crystal; symmetry; case; theory; remark; result
β′-RuTa; -; under biaxial strain of +1% in the (100) plane; LDA; -; "density of states N(E) averaged over approximately EF ± 0.2 eV 1.004 states/eV per atom; avg. Fermi velocity vF 5.038 10⁵ m/s; energy difference ΔE with respect to the unstrained lattice 3.584 meV per atom; ⟨σ∥⟩ (tension positive) 3.901 GPa"
Ru4SiGe; Pmn21; -; AM05; -; density of states N(E) averaged over approximately EF ± 0.4 eV 0.847 states/eV per atom
Ca2AsI; P3m1; -; r2SCAN; -; "unit-cell edge length a 4.450 Å; length of lattice vector c 8.055 Å; ρ 3.389 g/cm³; nearest-neighbor distance averaged over all atoms 2.976 Å; d_min(I–first shell) 3.147 Å; maximum first-shell I–neighbour separation r_max 3.297 Å"
AuCuMn4Pt2; C222, no. 21; -; r2SCAN; -; "density of states N(E) averaged over approximately EF ± 0.2 eV 0.358 states/eV per atom; largest on-site spin moment 4.098 μB"
LiOTl; Pmmn, no. 59; -; PBEsol; -; "ρ 7.762 g/cm³; nearest-neighbor distance averaged over all atoms 2.072 Å; unit-cell edge length a 3.319 Å; b 3.552 Å; length of lattice vector c 8.250 Å; avg. NN distance at the Li site (4 neighbors) 1.983 Å"
CaLa2O6Sn; R-3, no. 148; -; r2SCAN; -; volume per atom 14.5 A^3/atom
BrCN; Pmmn, no. 59; -; rev-vdW-DF2; -; calculated band gap 4.66 eV
GeO3Sn; R-3, no. 148; +1% strain applied along the [11-20] axis; r2SCAN+rVV10; -; "directionally averaged hole effective mass (harmonic mean) 0.492 m_0; energy difference ΔE with respect to the unstrained lattice 0.753 meV per atom; tension-positive uniaxial stress 1.791 GPa"
ordered SrTe0.25Se0.75; Imma, no. 74; -; HSE06; -; E − E(P4/mmm ordering) -1.359 meV per atom
Ni7Ta; Fm-3m, no. 225; +1.5% strain applied along the [110] axis; EAM (force field); -; volume per atom 11.5 A^3/atom
GaPtV; P6_3/mmc, no. 194; -; r2SCAN+rVV10; "not the ground state; doubtful"; density of states N(E) averaged over approximately EF ± 0.2 eV 1.035 states/eV per atom
Sr2Mo3O8; C2/m; -; r2SCAN; -; volume per atom 13.3 A^3/atom